Calculated properties

Task: estimate the the study of a defect (r²SCAN, against HSE06's band edges) result for the point defect N$_{\mathrm{O}}$ in BaSrCu$_4$O$_4$ [I$\bar{4}$m2, no. 119].
Answer: defect's formation energy in mid-gap, under the growth that favours it 3.14 eV

Task: estimate the r2SCAN result for magnesium gallium selenide (MgGa$_2$Se$_4$) [I$\bar{4}$, no. 82].
Answer: volume 26 Å³ per atom

Task: estimate the r²SCAN+rVV10 result for Ga4GeSb2Te [I-42m].
Answer: theoretical band gap 0.6 eV

Q: What does r2SCAN give for NaSr4SnSe3S [Pmmn]?
A: The shear modulus is 22 GPa and the Young's modulus is 56 GPa.

Q: What does r²SCAN+rVV10 give for the (401) facet of silver(I) iodide (AgI) [C2/c, no. 15]?
A: The surface energy is 0.2 J/m².

Q: What does the study of adsorption in BEEF-vdW (on RPBE's structures) give for the (001) surface of Ta2Al2GeSi [Amm2] (slab: large)?
A: The spread of the adsorption energy of H over BEEF-vdW's ensemble is 0.07 eV, the spread of the adsorption energy of N over BEEF-vdW's ensemble is 0.21 eV and the spread of the adsorption energy of H less that of N over BEEF-vdW's ensemble is 0.22 eV.

Q: What does r2SCAN give for the (010) surface of Ca3Sn2O7 [Amm2]?
A: The surface energy is 1.4 J/m².

Task: estimate the HSE06 result for Tl2Ge2S3 [R-3m].
Answer: theoretical least direct gap 0.73 eV